DFT results

formula; symmetry; functional; absorption cross section per unit volume of a small sphere in water from 400 to 700 nm [μm²/μm³]; absorption cross section per unit volume of a small sphere in water from 700 to 1350 nm [μm²/μm³]
CaRh2Al2; No. 129; r2SCAN; 20; 5.1
Zr3Ni8Cu; No. 160; r2SCAN; 14; 3.2
Mg3Ag4Ga4; No. 12; r2SCAN; 10; 3.4
SrCuAs2; I4/mmm; r2SCAN; 30; 2.3
Mg2ZnSi2; No. 2; r2SCAN; 6.3; 3.8
In4GeSb2Po; No. 121; r2SCAN+rVV10; 9.9; 2.0
MgPd3In3; No. 166; r2SCAN; 32; 2.9
Sr4LaIn5; No. 123; r2SCAN; 26; 6.4
ScCoNi; Imma; r2SCAN; 15; 3.8
Zr2TiZnN; P4/mmm; r2SCAN; 13; 4.8
YMg4Pt15; No. 123; r2SCAN; 12; 4.7
MgHf3Mn2; P4/mmm; r2SCAN; 9.9; 4.0
Pd3Ag4Au4; No. 71; r2SCAN; 24; 5.3
Zr2FeAu; No. 123; r2SCAN; 17; 6.4
ordered ScPtGa1.5Al0.5; No. 8; r2SCAN; 16; 5.3
antiperovskite Co3CuN; -; r2SCAN; 16; 5.4
Ca2Pt7InP3; No. 119; r2SCAN; 18; 3.9
LaMg2In2; No. 139; r2SCAN; 18; 5.3
ScHfInAl; No. 99; r2SCAN; 15; 6.3
Ti3ReRh2; No. 123; r2SCAN; 9.6; 4.0
MgPtAuZn; No. 119; r2SCAN; 22; 3.7
Mg4NbPd5; No. 123; r2SCAN; 23; 4.4
CaCo2ZnGe2; No. 164; r2SCAN; 21; 6.0
Ti4TaCo; Cmmm; r2SCAN; 12; 5.0
YTiP; No. 129; r2SCAN; 17; 7.0
CaPtSn2; Cmcm; r2SCAN; 15; 7.2
BaNi3Si2; No. 12; r2SCAN; 26; 6.2
ordered PdSn0.5Si0.5; No. 11; r2SCAN; 15; 5.7
Sr3AgGa; No. 63; r2SCAN+rVV10; 39; 7.6
Ba5Ga5Bi; No. 187; r2SCAN; 15; 3.8
MgAg4Sn; No. 12; r2SCAN; 15; 2.7
MgTiAuZn; No. 216; r2SCAN; 19; 6.2